Simulation summary

Crystal & System & Theory & Remark & Result \\
\hline
rock-salt MgO & (N$_{O}$–Li$_{Mg}$) defect complex, ground-state configuration in each charge state & DD-r2SCAN & not checked against measurements & relaxation volume (charge -1, Fermi level at the valence band top) 3.4 Å³; relaxation volume (charge -1, Fermi level at the conduction band bottom) -7.0 Å³ \\
O vacancy near the interface of Al$_2$O$_3$/SiO$_2$ on Si(001) & lower Si(001) face, interface 4 with a-SiO$_2$, site 2.6 Å into the SiO$_2$, bonded to 2 Si & r²SCAN & one site in one model; the defect moves or rebonds away from this site; the same calculation in HSE06 missed its lab check & effective correlation energy U (charge +1) -0.91 eV \\